With RPBE on r2SCAN+rVV10 geometries, we obtain for t-KNbO3(001) (space group P4mm) between TiN(001) electrodes in short circuit (17 cation planes thick, ending in KO, rock-salt TiN strained to fit the film, started as one domain, polarity named as it started) (remark: not checked against measurements; the electrode is strained by up to 6.0%; the film split into two opposed domains, so its polarization and field are only means; carriers spilled into the film in r2SCAN+rVV10, so barriers and fields reflect a pinned band edge, not the interface; rough, as the potential in the film isn't linear) an Ez in the film (+z along the out-of-plane polarization) of 0.0 MV/cm.
With r2SCAN+rVV10, we obtain for a T-phase (P4mm) PbZr0.5Ti0.5O3 (001) layer between two grounded Cr (001) contacts (17 cation planes thick, ending in (Zr,Ti)O2, ordered alloy, bcc Cr strained to fit the film, abrupt single-domain model) (remark: not checked against measurements; carriers spilled into the film in r2SCAN+rVV10, so barriers and fields reflect a pinned band edge, not the interface) an Ez in the film (+z along the out-of-plane polarization) of -2.1 MV/cm.
Calculations on the TaN/o-Hf0.5Zr0.5O2/TaN stack in short circuit ((001)-oriented Pca2_1 film, Ta-terminated (111) electrodes) (8 cation planes thick, ordered alloy, rock-salt TaN strained to fit the film, abrupt single-domain model, polarization counted from cubic fluorite, with 1 O added for each outermost cation at its top interface, polarized toward the top interface) with r2SCAN+rVV10 (remark: not checked against measurements; an electrode reconstructed) yield an Ez in the film (+z along the out-of-plane polarization) of -1.8 MV/cm.
With TASK on r2SCAN+rVV10 geometries, we obtain for a ferroelectric Pca2_1 Hf0.5Zr0.5O2(001) film sandwiched between W(110) electrodes under short-circuit conditions (8 cation planes thick, ordered alloy, bcc W strained to fit the film, abrupt single-domain model, polarization counted from cubic fluorite, with Nb in place of all the outermost cations and 1/2 O added for each outermost cation at its top interface, polarized toward the top interface) (remark: not checked against measurements) an Ez in the film (+z along the out-of-plane polarization) of 0.8 MV/cm.
With LDA on r2SCAN+rVV10 geometries, we obtain for a shorted thin-film capacitor of wurtzite-structured Al0.67Sc0.33N(0001) with Ti-terminated TiN(111) as top and bottom electrodes (film 8 cation planes thick, ordered alloy, zigzag chains of the rarer cation, NaCl-structure TiN coherently strained to the film, abrupt single-domain model, Pt-substituted first metal plane of the top electrode, P toward the top interface) (remark: not checked against measurements; the electrode is strained by up to 5.6%; an electrode reconstructed) an Ez in the film (+z along the out-of-plane polarization) of 8.3 MV/cm.
Calculations on a T-phase (P4mm) BaTiO3 (001) layer between two grounded Pt (001) contacts (17 cation-containing layers, BaO facing the electrodes, film at -3% equibiaxial strain, face-centred cubic Pt strained into registry with it, atomically abrupt, monodomain) with TASK on r2SCAN+rVV10 geometries (remark: not checked against measurements) yield an Ez in the film (+z along the out-of-plane polarization) of 0.8 MV/cm.
Calculations on a shorted capacitor of wurtzite Al0.67Sc0.33N (0001) between Mo(110) electrodes (8 cation planes thick, ordered alloy with zigzag chains of the rarer cation, at +1% biaxial strain, bcc Mo strained to fit the film, abrupt single-domain model) with TASK on r2SCAN+rVV10 geometries (remark: not checked against measurements) yield an Ez in the film (+z along the out-of-plane polarization) of 2.0 MV/cm.
With LDA on r2SCAN+rVV10 geometries, we obtain for a ferroelectric Pca2_1 HfO2(001) film sandwiched between W(110) electrodes under short-circuit conditions (8 cation planes thick, bcc W strained to fit the film, abrupt single-domain model, polarization counted from cubic fluorite, with 1/2 N added for each outermost cation at its top interface, polarized toward the top interface) (remark: not checked against measurements) an Ez in the film (+z along the out-of-plane polarization) of 1.1 MV/cm.